DFT results

ZnRh2B (Cmcm, No. 63), (110) facet, 5.6 Å slab | PET-OMat-S (machine-learned potential) | surface energy γ: 1.8 J/m²
BiSnCu (F-43m, No. 216), neutral bismuth-on-copper antisite defect (BiCu), supercell of 24 atoms | DFT-HSE06 | calculated energy separation between the highest filled and lowest empty states: 0.000 eV
Ca10N4SeS3 (P1, No. 1) | DFT-PBEsol | V/N: 20 Å³/atom
Sc2HfIn3 (P4/mmm), neutral Hf-on-In antisite (next to 4 Hf, 4 In and 4 Sc), 24-atom cell | r²SCAN-L | density of electronic states g(E) within roughly 0.4 eV on either side of the Fermi level: 0.869 states/eV per atom
Al2Ti6N (Fm-3m, No. 225), neutral missing titanium atom (VTi), supercell of 36 atoms | DFT-r2SCAN | mean radial shift ⟨Δr⟩ of the defect's first neighbours (negative if inward): 0.151 Å | maximum host-atom displacement: 0.151 Å
WTaGe (P-62m, No. 189), (10-10) facet, 6.1 Å slab | r²SCAN+SOC (remark: doubtful: it includes the strain energy of another functional's geometry) | surface energy γ: 2.5 J/m²
Y6SbTe3S2 (C2/m, No. 12), neutral missing tellurium atom (VTe) (site 1 of 2), relative to the pure elements, supercell of 36 atoms | DFT-HSE06 (remark: doubtful: it includes the strain energy of another functional's geometry) | ΔEf: 3.8 eV
beta-Y2Si2O7, ruthenium-on-silicon substitution (RuSi), 25% Ru doping | DD-r²SCANH | calculated maximum bandgap in the neighbourhood of the Fermi energy: 4.857 eV | calculated energy separation between the highest filled and lowest empty states: 4.857 eV
AlIn3Sb3As (Pm, No. 6) | PET-OMAD-S (machine-learned potential) | G_Hill: 21.88 GPa | E_VRH: 56.49 GPa | frequency of the highest optical mode at Γ in the computed cell: 301.9 cm-1 | E_mix (ref. In3AlSb4 and In3AlAs4, both Amm2): 14.67 meV per atom | ν (Hill average): 0.291 | Vickers hardness HV from an empirical formula: 3.304 GPa
Al4InAsSb4 (R3m, No. 160), tin-on-indium substitution (SnIn), site fraction 1/4 | SOGGA11 (remark: doubtful: it includes the strain energy of another functional's geometry) | substitution energy E_sub: 0.4 eV
Ag3PS4 (Pmn21), Au substituting for P, 1 in 4 | DFT-HSE06 (remark: doubtful: it includes the strain energy of another functional's geometry) | substitution energy E_sub: 4.6 eV
InP (P4_2/mnm, No. 136) | DFT-r2SCAN | formation energy from the elements: -0.3 eV/atom [experimental value: InP (F-43m): formation enthalpy -88.7 kJ/mol (298 K)]
Co4IrTa (F-43m, No. 216), zinc-on-cobalt substitution (ZnCo), site fraction 1/16 | DFT-HSE06 (remark: doubtful: it includes the strain energy of another functional's geometry) | substitution energy E_sub: -0.5 eV
GaIn5Se3S3 (P1, No. 1), neutral selenium-on-sulfur antisite defect (SeS) (site 3 of 3), relative to the pure elements, supercell of 36 atoms | PET-OMat-S+D3(BJ) (machine-learned potential) | ΔEf: 0.2 eV
ordered TiS0.5Te1.5 (Pm, No. 6), sheet, 1L | r²SCAN+rVV10 | cleaving energy: 0.3 J/m²
MoWS3Se (Cm, No. 8), sheet, 2 layers thick | r²SCAN+D3(BJ)-ATM (remark: doubtful) | ionization potential (IP): 5.8 eV